DFT results

HSE06 run on Ca1 H1 Na1 O1 [P4/nmm, #129] finished: theoretical least direct gap = 5.37 eV
HSE06 run on Br2 Sr3 Te2 [R-3m, #166] finished: theoretical least direct gap = 3.69 eV
HSE06 run on BiHgO2Cl [P21/m] finished: theoretical least direct gap = 3.26 eV
HSE06 run on Ho2Ge2O7 [Fd-3m] (remark: 4f levels left out) finished: theoretical least direct gap = 5.38 eV